Calculated properties

## Y2MnO4(AsO4) (space group I-4m2), (110)-oriented surface, terminated by 2 O, with YAs beneath and, on the other side, terminated by 2 O, with YMn beneath
r²SCAN+U results
mean surface energy: 0.94 J/m²
filled surface states above valence top: 0.37 eV
mean tensile surface stress averaged over directions: 1.7 N/m